bare Mo(110), band of the antisymmetric deformation of CH3 bonded to three Mo (mixed with the umbrella of CH3 bonded to three Mo; the lower in wavenumber of 2 such; one mode per cell) at the reacting site before the step Me* → CH2* + H* (earlier: Me is adsorbed alone), 1.1 nm² cell by GGA-PBEsol (remark: such values missed their lab check in r2SCAN+rVV10) => harmonic wavenumber 1231 cm-1